Relaxed structures from a DFT study of Ge on In's site at the P core of the 90° Shockley partial in InP (F-43m)

They can include metastable forms and reference structures, such as a clean host or a free molecule. Learned potentials proposed many of the starting structures, and made any amorphous part.

The defect in the dipole's cell (GeIn287P288, net moment 1 μB), relaxed in r2SCAN:
576
Lattice="20.4103 -20.5032 0.021 22.9027 20.5032 -0.0398 0 0 16.707" pbc="T T T"
P 21.223 -17.527 0.032
In 23.615 -16.664 0.024
P 16.278 -14.106 0.032
P 23.509 -14.107 0.016
In 18.694 -13.249 0.026
P 11.423 -10.707 0.039
P 18.671 -10.686 0.015
In 13.841 -9.82 0.018
In 21.084 -9.83 0.007
P 21.13 -7.268 0.001
In 30.671 -6.47 -0.001
In 8.951 -6.39 0.022
In 16.33 -6.407 0.004
P 37.637 -3.865 0.024
P 8.855 -3.83 0.018
P 16.477 -3.849 -0.003
In 3.957 -2.991 0.017
In 18.923 -2.989 -0.005
P 19.337 -0.451 -0.001
P 39.668 -0.443 0.021
In 1.095 0.42 0.037
In 8.192 0.404 0.012
In 37.224 0.351 -0.008
P 36.878 2.92 0.014
In 39.282 3.833 0.007
In 17.383 3.91 -0.014
P 31.89 6.338 0.035
P 24.597 6.417 -0.017
P 17.442 6.452 -0.007
In 34.326 7.199 0.028
In 19.832 7.297 -0.018
In 27.022 7.255 -0.01
P 19.835 9.848 -0.01
P 27.052 9.818 -0.009
In 15.042 10.643 0.013
In 22.232 10.704 -0.014
In 29.474 10.667 0.009
P 29.44 13.232 -0.009
P 22.173 13.261 -0.01
In 17.362 14.09 -0.003
In 24.58 14.102 -0.015
P 24.449 16.659 -0.02
In 19.599 17.513 -0.002
P 3.529 -0.452 0.078
In 31.886 3.755 0.091
P 14.994 13.186 0.059
In 33.084 -3.124 0.188
In 14.551 0.598 0.195
P 33.719 -0.691 0.662
In 12.041 0.625 1.42
P 12.742 -3.719 1.946
P 35.678 -0.451 1.884
In 12.668 -6.308 2.043
P 29.974 -0.511 1.982
P 22.938 -0.429 2.045
In 25.387 0.44 1.969
P 25.708 2.987 2.045
P 11.437 3.06 1.998
In 28.17 3.808 2.049
In 6.769 3.885 2.026
In 13.8 3.964 2.034
In 9.071 7.285 2.025
P 17.629 -17.518 2.123
In 20.032 -16.659 2.122
P 19.913 -14.104 2.11
P 27.094 -14.073 2.075
In 15.024 -13.302 2.127
In 22.314 -13.247 2.101
P 15.034 -10.713 2.11
P 22.281 -10.691 2.093
P 29.45 -10.681 2.069
In 31.861 -9.892 2.073
In 10.219 -9.791 2.123
In 17.457 -9.841 2.106
In 24.679 -9.828 2.088
P 31.842 -7.36 2.069
P 17.512 -7.27 2.105
P 24.708 -7.274 2.08
P 10.233 -7.199 2.108
In 19.938 -6.412 2.092
In 27.107 -6.429 2.071
P 27.2 -3.875 2.057
P 5.22 -3.831 2.115
P 20.092 -3.85 2.092
In 7.644 -2.955 2.141
In 22.518 -2.97 2.068
In 29.596 -3.05 2.06
In 15.272 -2.945 2.064
In 36.432 -2.919 2.086
P 15.857 -0.447 2.141
In 4.776 0.427 2.131
In 18.244 0.429 2.115
In 40.822 0.431 2.128
P 4.408 2.973 2.087
P 18.498 2.984 2.077
In 35.591 3.6 2.148
In 20.895 3.86 2.072
P 35.522 6.237 2.105
P 20.999 6.417 2.073
P 28.245 6.379 2.07
P 13.847 6.491 2.072
In 30.683 7.217 2.126
In 16.252 7.283 2.081
In 23.403 7.282 2.072
P 16.246 9.825 2.098
P 23.432 9.841 2.075
P 30.707 9.803 2.097
In 18.633 10.691 2.078
In 25.845 10.691 2.077
P 18.576 13.242 2.074
P 25.808 13.253 2.075
In 20.961 14.113 2.081
In 28.224 14.109 2.081
P 20.825 16.667 2.081
In 23.216 17.514 2.068
P 22.84 20.059 2.088
In 34.219 -6.504 2.187
P 7.243 -0.406 2.225
P 33.045 2.84 2.221
P 34.142 -3.978 2.319
In 32.323 0.366 2.508
P 12.181 -0.398 3.858
Ge 37.259 0.336 3.919
In 28.814 0.424 4.028
P 30.634 -4.069 4.129
P 37.691 -3.833 4.125
In 26.081 -2.989 4.146
In 11.609 -2.906 4.099
P 26.426 -0.442 4.119
P 14.909 2.984 4.117
In 24.504 3.855 4.137
In 10.312 3.964 4.096
P 10.269 6.495 4.119
P 21.243 -17.52 4.208
In 23.636 -16.658 4.196
P 16.278 -14.145 4.206
P 23.514 -14.106 4.188
In 18.69 -13.267 4.196
In 25.905 -13.25 4.174
P 11.423 -10.704 4.203
P 18.673 -10.703 4.188
P 25.857 -10.701 4.172
In 28.253 -9.868 4.16
In 13.833 -9.786 4.183
In 21.084 -9.84 4.181
P 21.133 -7.28 4.175
P 28.246 -7.33 4.159
P 13.859 -7.196 4.16
In 30.659 -6.587 4.161
In 16.309 -6.378 4.188
In 23.537 -6.407 4.166
In 9.027 -6.28 4.199
P 23.675 -3.85 4.157
P 16.426 -3.811 4.192
P 9.055 -3.669 4.201
In 3.943 -3.003 4.197
In 18.894 -2.971 4.173
P 3.57 -0.455 4.189
P 19.343 -0.436 4.228
In 1.156 0.432 4.18
In 14.641 0.422 4.197
In 21.778 0.439 4.16
P 36.911 2.788 4.222
P 29.359 2.94 4.163
P 22.081 2.99 4.152
P 7.922 3.121 4.155
In 17.31 3.84 4.156
In 39.292 3.785 4.179
P 31.886 6.325 4.232
P 17.405 6.398 4.169
P 24.613 6.419 4.152
In 34.32 7.205 4.169
In 12.667 7.309 4.16
In 19.801 7.265 4.16
In 27.035 7.272 4.153
P 12.649 9.844 4.161
P 19.822 9.821 4.161
P 27.076 9.842 4.161
In 15.056 10.648 4.191
In 22.22 10.687 4.163
In 29.501 10.712 4.175
P 15.028 13.185 4.229
P 22.171 13.243 4.162
P 29.503 13.296 4.164
In 17.385 14.115 4.152
In 24.574 14.092 4.162
P 24.443 16.647 4.157
In 19.639 17.585 4.166
P 39.668 -0.372 4.255
In 8.275 0.612 4.333
In 31.869 3.737 4.299
In 32.929 -3.12 4.404
P 32.276 -0.629 5.029
In 10.971 0.623 5.823
P 30.209 -0.63 5.905
P 36.287 -0.396 6.015
In 27.112 -6.442 6.249
P 27.197 -3.89 6.24
In 29.596 -3.117 6.204
In 22.519 -2.977 6.246
In 36.541 -2.968 6.209
P 22.93 -0.436 6.249
In 25.336 0.462 6.226
P 18.478 2.98 6.246
P 25.686 3.005 6.236
P 11.431 3.087 6.199
In 20.887 3.849 6.235
In 13.849 3.881 6.232
In 28.132 3.853 6.22
P 13.839 6.43 6.235
P 20.996 6.41 6.245
In 9.078 7.293 6.222
In 23.403 7.272 6.239
P 23.431 9.832 6.248
In 18.631 10.683 6.245
In 25.845 10.68 6.249
P 18.583 13.236 6.232
P 25.804 13.242 6.249
In 20.971 14.108 6.249
In 28.22 14.093 6.249
P 20.844 16.663 6.24
P 17.643 -17.51 6.318
In 20.046 -16.65 6.301
P 19.917 -14.096 6.288
P 27.098 -14.062 6.274
In 15.078 -13.237 6.283
In 22.32 -13.244 6.279
P 15.054 -10.667 6.267
P 22.283 -10.687 6.272
P 29.461 -10.667 6.252
In 31.865 -9.853 6.274
In 10.22 -9.792 6.288
In 17.478 -9.824 6.273
In 24.68 -9.825 6.257
P 17.527 -7.262 6.262
P 24.709 -7.272 6.255
P 31.861 -7.314 6.273
P 10.231 -7.2 6.288
In 34.252 -6.479 6.331
In 19.949 -6.408 6.261
In 12.668 -6.318 6.269
P 20.096 -3.852 6.251
P 5.212 -3.85 6.278
P 12.735 -3.724 6.268
In 7.633 -2.972 6.274
In 15.244 -2.919 6.299
P 7.081 -0.45 6.323
In 4.676 0.436 6.288
In 18.096 0.436 6.294
In 40.957 0.452 6.27
P 4.405 2.986 6.268
In 35.684 3.816 6.273
In 6.771 3.897 6.281
P 28.232 6.412 6.251
P 35.569 6.382 6.262
In 30.671 7.246 6.293
In 16.237 7.267 6.258
P 16.242 9.814 6.276
P 30.702 9.823 6.27
In 23.237 17.517 6.253
P 22.961 20.071 6.264
P 34.221 -3.932 6.414
P 15.621 -0.374 6.402
P 33.247 2.934 6.394
In 33.936 0.459 6.673
P 10.546 -0.47 8.097
In 29.123 0.435 8.134
P 26.629 -0.429 8.23
In 37.405 0.418 8.161
P 25.88 -10.649 8.346
In 28.283 -9.811 8.337
P 28.308 -7.259 8.338
P 13.891 -7.239 8.335
In 23.544 -6.397 8.345
P 30.796 -3.86 8.323
P 37.689 -3.892 8.31
P 16.476 -3.845 8.344
P 23.689 -3.836 8.335
In 11.281 -2.951 8.275
In 18.922 -2.986 8.344
In 26.097 -2.957 8.316
P 19.341 -0.449 8.331
P 39.787 -0.446 8.343
In 21.748 0.448 8.315
P 7.941 2.994 8.348
P 22.065 2.996 8.329
P 29.398 2.974 8.282
P 15.009 3.108 8.34
In 10.293 3.924 8.316
In 17.385 3.912 8.342
In 24.486 3.869 8.322
P 24.596 6.424 8.335
P 10.261 6.461 8.307
P 17.443 6.454 8.345
In 12.665 7.267 8.325
In 19.833 7.302 8.335
In 27.02 7.262 8.342
P 12.654 9.805 8.324
P 27.051 9.824 8.346
P 19.836 9.854 8.338
In 22.236 10.702 8.338
P 29.439 13.236 8.348
P 22.183 13.259 8.339
In 17.391 14.063 8.323
In 24.59 14.101 8.343
P 24.469 16.658 8.341
In 19.646 17.502 8.337
P 21.247 -17.521 8.39
In 23.634 -16.653 8.383
P 16.289 -14.087 8.384
P 23.524 -14.096 8.366
In 18.707 -13.238 8.378
In 25.903 -13.196 8.35
P 11.42 -10.686 8.384
P 18.678 -10.676 8.368
In 13.843 -9.814 8.362
In 21.091 -9.822 8.36
P 21.135 -7.262 8.355
In 8.952 -6.394 8.382
In 16.331 -6.402 8.353
In 30.71 -6.423 8.35
P 8.858 -3.833 8.388
In 3.977 -2.992 8.383
P 3.623 -0.442 8.43
In 1.194 0.433 8.408
In 8.179 0.432 8.441
P 36.903 2.943 8.367
In 31.886 3.762 8.427
In 39.314 3.858 8.36
P 31.889 6.345 8.379
In 34.316 7.229 8.35
In 15.046 10.651 8.363
In 29.473 10.67 8.36
P 15.008 13.198 8.406
In 33.203 -3.067 8.574
In 14.548 0.597 8.551
P 33.97 -0.597 9.15
In 12.068 0.6 9.838
P 36.015 -0.611 10.071
P 12.757 -3.735 10.297
P 30.028 -0.499 10.299
In 25.379 0.448 10.317
P 27.087 -14.053 10.427
P 22.288 -10.684 10.445
P 29.451 -10.671 10.424
In 31.863 -9.892 10.428
In 24.686 -9.82 10.438
P 31.846 -7.358 10.421
P 24.718 -7.266 10.43
In 19.94 -6.405 10.444
In 27.118 -6.419 10.42
In 12.673 -6.318 10.395
P 27.222 -3.862 10.401
P 20.089 -3.843 10.443
In 36.519 -3.122 10.427
In 22.515 -2.965 10.417
In 29.622 -3.041 10.401
In 15.281 -2.934 10.415
P 22.932 -0.423 10.393
P 4.401 2.974 10.449
P 11.434 3.04 10.382
P 18.509 2.988 10.429
P 25.706 2.994 10.395
In 35.555 3.708 10.442
In 28.167 3.817 10.399
In 6.753 3.908 10.412
In 20.901 3.868 10.425
In 13.796 3.951 10.404
P 35.512 6.308 10.434
P 21.001 6.425 10.427
P 28.244 6.386 10.422
P 13.847 6.482 10.429
In 9.067 7.295 10.39
In 16.252 7.277 10.434
In 23.405 7.286 10.428
P 16.246 9.82 10.446
P 23.432 9.845 10.432
P 30.707 9.809 10.448
In 18.634 10.686 10.431
In 25.846 10.693 10.436
P 18.577 13.238 10.428
P 25.81 13.254 10.437
In 20.969 14.094 10.432
In 28.227 14.111 10.443
P 20.838 16.648 10.431
In 23.226 17.511 10.426
P 22.874 20.061 10.425
P 17.641 -17.506 10.481
In 20.048 -16.65 10.476
P 19.921 -14.095 10.463
In 15.032 -13.273 10.471
In 22.324 -13.241 10.454
P 15.037 -10.691 10.46
In 10.218 -9.785 10.478
In 17.463 -9.829 10.457
P 17.513 -7.259 10.456
P 10.233 -7.195 10.468
In 34.227 -6.527 10.542
P 5.227 -3.83 10.484
In 7.648 -2.937 10.515
P 15.902 -0.444 10.469
In 4.799 0.431 10.527
In 18.274 0.432 10.453
In 40.87 0.448 10.454
In 30.682 7.226 10.472
P 7.246 -0.394 10.636
P 33.038 2.878 10.571
P 34.168 -3.992 10.7
In 32.348 0.401 10.888
P 12.328 -0.433 12.212
In 28.823 0.421 12.346
In 37.088 0.417 12.381
P 23.507 -14.109 12.544
In 18.697 -13.253 12.549
In 25.898 -13.249 12.533
P 18.676 -10.691 12.54
P 25.851 -10.7 12.527
In 28.246 -9.87 12.515
In 13.835 -9.781 12.54
In 21.088 -9.835 12.533
P 21.133 -7.275 12.526
P 28.24 -7.332 12.511
P 13.861 -7.194 12.517
In 30.654 -6.6 12.515
In 16.309 -6.372 12.542
In 23.538 -6.405 12.516
P 30.631 -4.081 12.472
P 37.684 -3.884 12.547
P 16.428 -3.806 12.547
P 23.673 -3.847 12.503
In 18.895 -2.965 12.527
In 26.078 -2.986 12.484
In 11.641 -2.899 12.452
P 26.431 -0.439 12.456
P 39.575 -0.435 12.462
In 14.721 0.403 12.549
In 21.783 0.442 12.515
P 29.355 2.94 12.51
P 14.93 2.974 12.472
P 22.086 2.993 12.505
P 36.854 2.964 12.518
P 7.884 3.102 12.508
In 17.318 3.841 12.509
In 39.291 3.831 12.516
In 10.27 3.945 12.478
In 24.507 3.858 12.491
P 17.41 6.399 12.522
P 24.616 6.421 12.507
P 10.262 6.482 12.473
In 34.314 7.218 12.531
In 12.658 7.294 12.516
In 19.803 7.27 12.516
In 27.04 7.272 12.51
P 12.643 9.829 12.513
P 19.818 9.827 12.522
P 27.08 9.842 12.517
In 15.052 10.622 12.543
In 22.218 10.686 12.521
In 29.505 10.715 12.532
P 22.164 13.242 12.525
P 29.51 13.299 12.523
In 17.386 14.067 12.527
In 24.568 14.091 12.522
P 24.431 16.647 12.522
In 19.626 17.527 12.508
P 21.232 -17.524 12.567
In 23.626 -16.662 12.559
P 16.278 -14.11 12.554
P 11.423 -10.695 12.559
In 9.032 -6.262 12.561
P 9.069 -3.651 12.568
In 3.932 -3 12.559
P 3.53 -0.456 12.55
P 19.352 -0.432 12.582
In 1.12 0.426 12.555
P 31.88 6.342 12.584
P 15.024 13.155 12.583
In 31.853 3.762 12.655
In 32.922 -3.139 12.776
In 8.365 0.586 12.753
P 32.229 -0.65 13.344
In 10.853 0.589 14
P 30.174 -0.651 14.238
In 29.565 -3.142 14.54
P 36.112 -0.48 14.529
P 11.444 3.034 14.532
P 19.901 -14.111 14.642
P 27.083 -14.07 14.632
In 22.307 -13.257 14.633
In 15.071 -13.238 14.646
P 15.051 -10.667 14.626
P 22.272 -10.698 14.626
P 29.445 -10.682 14.605
In 31.851 -9.879 14.625
In 17.476 -9.823 14.628
In 24.67 -9.836 14.613
P 17.525 -7.261 14.616
P 24.695 -7.282 14.608
P 31.834 -7.347 14.628
P 10.235 -7.204 14.644
In 27.097 -6.454 14.601
In 19.948 -6.407 14.615
In 12.67 -6.317 14.629
P 5.201 -3.858 14.632
P 27.168 -3.901 14.583
P 20.096 -3.85 14.605
P 12.74 -3.728 14.632
In 22.52 -2.977 14.598
In 36.478 -3.022 14.624
In 7.609 -2.938 14.627
P 22.933 -0.436 14.605
In 40.768 0.424 14.594
In 25.344 0.457 14.576
P 4.386 2.976 14.629
P 18.485 2.981 14.601
P 25.687 3.001 14.591
In 20.892 3.849 14.591
In 28.134 3.843 14.578
In 6.753 3.887 14.617
In 13.831 3.865 14.572
P 13.841 6.418 14.585
P 20.997 6.41 14.599
P 28.236 6.404 14.606
P 35.559 6.384 14.622
In 9.064 7.28 14.569
In 16.234 7.259 14.612
In 23.404 7.27 14.595
P 16.239 9.805 14.633
P 23.429 9.83 14.605
P 30.704 9.822 14.627
In 18.625 10.68 14.612
In 25.843 10.676 14.605
P 18.57 13.233 14.622
P 25.799 13.236 14.604
In 20.955 14.107 14.61
In 28.214 14.09 14.602
P 20.812 16.664 14.609
In 23.203 17.522 14.607
P 22.82 20.07 14.593
P 17.599 -17.521 14.653
In 20.015 -16.67 14.65
In 10.224 -9.798 14.652
In 34.227 -6.534 14.683
In 15.245 -2.92 14.657
P 6.986 -0.448 14.668
In 4.619 0.419 14.666
In 18.117 0.436 14.658
P 33.209 2.932 14.74
In 35.637 3.819 14.653
In 30.672 7.246 14.657
P 34.171 -4.005 14.775
P 15.655 -0.381 14.774
In 33.761 0.433 15.062
P 10.571 -0.45 16.368
In 29.126 0.419 16.499
In 11.27 -2.918 16.62
P 26.628 -0.438 16.583
P 29.399 2.961 16.64
In 10.296 3.91 16.616
P 10.259 6.45 16.649
In 25.892 -13.216 16.708
P 25.862 -10.67 16.704
In 28.264 -9.837 16.692
P 28.272 -7.291 16.692
P 13.89 -7.242 16.696
In 23.538 -6.403 16.699
P 30.701 -3.922 16.672
P 23.683 -3.842 16.688
In 26.092 -2.965 16.672
In 21.749 0.442 16.678
P 7.946 2.975 16.675
P 22.065 2.991 16.686
P 15.007 3.107 16.685
In 24.488 3.861 16.679
In 12.661 7.261 16.668
P 12.649 9.797 16.678
